Simulation summary

hydroxylated monoclinic HfO2(-111) slab carrying 2.3 terminal OH groups, 2.3 bridging OH groups and 2.3 H2O molecules per square nanometer of surface, O atom (bonded to 2 H, and to Hf of the surface; donating an H bond to O) of intact adsorbed H2O, coverage 0.76 × 10¹⁴ cm⁻² | r²SCAN+rVV10 | min. O-H bond distance: 0.97 Å | largest bonded O–H distance: 1.01 Å | O–Hf(surf) bond length: 2.28 Å | r(H···O) as hydrogen-bond donor: 1.62 Å | vertical distance above the highest heavy atom of the adsorbate-free surface: 0.2 Å